surface-bound HfCl$_{3}$ on (210)-oriented HfSi (silicon termination, axial lengths b < c < a) by rev-vdW-DF2 → shortest bond from adsorbate Hf to surface Si 2.67 Å, shortest bond from adsorbate Hf to surface Hf 3.47 Å, shortest bond from adsorbate Cl to surface Hf 2.61 Å, longest Hf-Cl bond length within the adsorbate 2.46 Å